We ran HSE06+D3(BJ) on an O-vacancy defect close to the Al2O3 (amorphous)/SnO(001) heterointerface (2.7 Å into the SnO from interface 1, total charge +2, reaction: H in the O vacancy + H on a nearby anion → the vacancy + H2) (remark: one path at one site in one model; not checked against measurements) and found that its reaction energy (final less initial state) is 1.16 eV.
We ran hybrid DFT (HSE06) on the Ga_Zr–Nb_Zr complex in baddeleyite (zirconium(IV) oxide) (charge +1, spin 1/2, about C1 symmetry, nucleus: Nb with 7 O at 1.93 to 2.31 Å, part of the defect, 4.1 Å from the atom with the most spin) (remark: a lower, rearranged state exists) and found that its net spin on the atom (in its Voronoi cell) is 0.000 electrons.
We ran finite-field PBEsol on those unreacted O-H bonds that were held in place (5 per cell) around the step O-SiMe3* + ZnEt2 → O-ZnEt* + SiMe3Et (earlier: SiMe3(NMe2) binds at O-H and loses NMe2 as HNMe2) on alpha-cristobalite SiO2 (101) surface carrying 4.9 × 10¹⁴ single silanols/cm² (1.6 nm² cell) (remark: not checked against measurements; the product may have lower forms; each bond is taken as a local mode) and found that its summed infrared intensity of their stretches (after the step, field normal to the surface) is 38 km/mol.
We ran r2SCAN+rVV10 on the reaction B-O + H2S → B-SH + H-O of one molecule with one B-O bond in BPSG (Si28B6P4O75 model, Si:B:P = 14:3:2) (at one 1.35 Å bond picked as typical, with the attacked B bonded to 3 O, and the leaving O to 1 B and 1 Si at an angle of 142° to the bond) (remark: barely checked against measurements; the glass is a bond-switching model; probably about 0.2 eV too low, to judge by coupled cluster on molecules) and found that its transition-state energy (relative to the free gas and the empty glass) is 1.83 eV and its activation barrier (from the molecule's lowest state beside the bond) is 1.99 eV.